First-principles data

MVS run on C4H8CuN2O4 (P21/c, No. 14), at 2 GPa finished: magnetic moment = 0.1 μB per atom